r²SCAN run on LiNi2N in P4/mmm (remark: the magnetic order is undecided) finished: magnetization M = 0.33 μ_B/atom